Crystal, Symmetry, Case, Method, Remark, Result
AlRbPH, "P6_3mc, #186", -, r²SCAN, -, "frequency of the lowest Γ-point optical mode (negative values denote imaginary frequencies) 63.37 cm⁻¹; relative permittivity εr (electronic contribution, averaged over directions) 4.891; directionally averaged long-wavelength refractive index 2.212; extraordinary minus ordinary refractive index -0.323"
NiTi2La, "P4/mmm, #123", -, HISS+SOC, doubtful, average band velocity magnitude at EF 2.701 10⁵ m/s
GaPtYSr, "Amm2, #38", -, r²SCAN-L, -, density of states within about 0.2 eV of the Fermi energy 0.751 states/eV per atom; average band velocity magnitude at EF 3.125 10⁵ m/s
Rh3Sc, "Pm-3m, #221", on the lattice of TaRh3, sX-LDA, -, density of states within about 0.2 eV of the Fermi energy 0.528 states/eV per atom; average band velocity magnitude at EF 6.781 10⁵ m/s
Au2Y, "I4/mmm, #139", -, r²SCAN, -, ρλ figure of merit for basal-plane transport 17.23 10⁻¹⁶ Ω m²; (ρλ)_c 13.70 10⁻¹⁶ Ω m²
PtTiSe3Te, "P3m1, #156", on the lattice of HfPtSe3Te, HSE06+D3(BJ), without LO-TO splitting, highest phonon wavenumber at q = 0 (without LO–TO splitting) 285 cm⁻¹
Ru2LaGeP, "I4mm, #107", +2% biaxial strain in the (001) plane, r²SCAN+D3(BJ)-ATM, -, volume per atom 18 A^3/atom
AlIn2ScN4, "C2/m, #12", -, PBEsol, -, enthalpy of formation -0.7 eV atom⁻¹